Calculated properties

Within GFN1-xTB (tight binding), tetragonal CGe$_4$Si$_5$ (I$\bar{4}$m2) (sheared by +1.2% between the [110] and [001] axes) is found to have an E$_{strain}$ of 0.484 meV/atom and a shear stress component of 0.640 GPa. Within PBEsol, orthorhombic Ca$_2$Cl$_5$Rb (Immm) (sheared by +1.2% between the [010] and [100] axes) is found to have an E$_{strain}$ of 0.090 meV/atom and a shear stress component of 0.092 GPa. Within PBEsol, RbKPdBr4 (Pmmm) (+1.12% shear strain between [001] and [100]) is found to have an E$_{strain}$ of 0.088 meV/atom and a shear stress component of 0.073 GPa. monoclinic Cd$_5$S$_3$SeTe$_2$Zn (Cm) ((010) biaxial strain, ε = -1%) was studied in Stillinger-Weber (force field), where its E$_{strain}$ equals 1.882 meV/atom and its half-trace of the in-plane stress tensor (compression negative) equals -1.120 GPa.